Calculated properties

Pb4GeS3Se2 (I4mm) was studied in r2SCAN, where its density equals 7.095 g/cm3, its average nearest-neighbor distance equals 2.781 Å, its length of lattice vector a equals 4.214 Å, its c-axis lattice parameter equals 30.46 Å and its average distance from the Ge site to its 6 nearest neighbors equals 2.975 Å.

Within r2SCAN+D3(BJ), As4SeS3Br4 (Cm) is found to have a formation energy of -0.41 eV atom⁻¹.

TaSn3S5TeSe2 (Pm) was studied in HSE06, where its density of states N(E) averaged over approximately EF ± 0.4 eV equals 0.152 states/eV per atom.

KMgAgTe2 (I-4m2) was studied in r2SCAN, where its density equals 4.556 g/cm3, its average nearest-neighbor distance equals 3.044 Å, its length of lattice vector a equals 4.497 Å, its c-axis lattice parameter equals 15.37 Å and its average distance from the K site to its 8 nearest neighbors equals 3.802 Å.

Ca4ZnO5 (calcium zinc oxide) (I4) ([001]–[110] shear strain: +5.4%) was studied in HSE06, where its calculated Eg^dir equals 4.788 eV, its E(ε) − E(0) equals 9.030 meV/atom and its shear stress equals 4.102 GPa.

BaSrZnN2 (barium strontium zinc nitride) (I4mm) was studied in PET-OMat-S (machine-learned potential) (remark: without LO-TO splitting), where its maximum zone-center phonon frequency (no LO-TO splitting) equals 648 cm-1.

TaS (P63/mmc) was studied in PBEsol, where its V/N equals 15.0 Å³/atom.

TiSnO4 (titanium tin oxide) (I-4m2) (biaxial ε∥ = +3%, (001) plane) was studied in PBEsol, where its lowest optical-branch frequency at the BZ center (negative for an imaginary mode) equals -105.7 cm-1.

SiS (Cmc21) (biaxial ε∥ = +3%, (010) plane) was studied in rVV10, where its maximum first-shell S–neighbour separation r_max equals 2.201 Å and its ε⊥ (normal to the (010) plane) equals -3.175 %.

GaCu3 intermetallic (Pm-3m) was studied in LAK, where its formation energy equals -0.09 eV atom⁻¹.

InB4NP4 (R3m) was studied in r2SCAN, where its lowest optical-branch frequency at the BZ center (negative for an imaginary mode) equals 86.24 cm-1.

Within PBEsol+SOC, IrAuIn2 intermetallic (Fm-3m) is found to have a calculated bandgap of 0.00 eV.

Al3PAs2 (P3m1) (+1% uniaxial strain parallel to [1-100]) was studied in r2SCAN, where its length of lattice vector a equals 3.992 Å, its c-axis lattice parameter equals 9.696 Å, its density equals 3.270 g/cm3, its average nearest-neighbor distance equals 2.414 Å, its d_min(As–first shell) equals 2.442 Å and its maximum first-shell As–neighbour separation r_max equals 2.457 Å.

Zr4TiAg intermetallic (P4/mmm) was studied in PBEsol, where its lowest optical-branch frequency at the BZ center (negative for an imaginary mode) equals 65.31 cm-1, its phonon-limited in-plane resistivity ρab at room temperature equals 73.46 uOhm cm, its c-axis ρe-ph at room temperature equals 154.2 uOhm cm, its electron-phonon coupling parameter equals 1.103 and its electronic mean free path at room temperature equals 1.804 nm.

Within HSE06, CsKAuBi intermetallic (Ama2) is found to have a calculated bandgap of 1.36 eV.

Al5PAs4 (I-4m2) was studied in r2SCAN (remark: without LO-TO splitting), where its maximum zone-center phonon frequency (no LO-TO splitting) equals 440 cm-1.

Ta2NbIr (P42/mmc) was studied in PBEsol, where its density of states N(E) averaged over approximately EF ± 0.2 eV equals 0.524 states/eV per atom, its Hill-averaged shear modulus GH equals 124.2 GPa, its polycrystalline Young's modulus (Hill) equals 320.5 GPa, its elastic stiffness c11 equals 503.0 GPa, its elastic stiffness c12 equals 126.3 GPa and its elastic stiffness c13 equals 134.5 GPa.

Cd4SrO5 (cadmium strontium oxide) (I4/m) was studied in PET-MAD-S 1.6 (machine-learned potential), where its V/N equals 13.8 Å³/atom.

Hg2Zn4TeSSe4 (C2) was studied in HSE06, where its d_min(S–first shell) equals 2.356 Å and its maximum first-shell S–neighbour separation r_max equals 2.611 Å.

Ni2Ge (nickel germanide) (P63/mmc) (biaxial ε∥ = -0.5%, (11-20) plane) was studied in r2SCAN, where its V/N equals 11.4 Å³/atom.

Within HSE06, BaMg2AgIn intermetallic (I4mm) (remark: without LO-TO splitting) is found to have a maximum zone-center phonon frequency (no LO-TO splitting) of 204 cm-1.

Within PBEsol+U, CaLaLuZn intermetallic (I4/mmm) is found to have a calculated bandgap of 0.00 eV.

Within PBEsol, La3CaMg2 intermetallic (P4/mmm) is found to have a formation energy of -0.03 eV atom⁻¹.

Rb4H4TeS3 (Cm) was studied in r2SCAN, where its polycrystalline shear wave velocity equals 1.393 km s⁻¹ and its Debye temperature from elastic wave velocities equals 156.4 K.